KCrAs2O7 (C2, no. 5) by PBEsol => cell volume per atom 18 Å³/atom
In5N2As3 (C2, no. 5) by r2SCAN => cell volume per atom 22 Å³/atom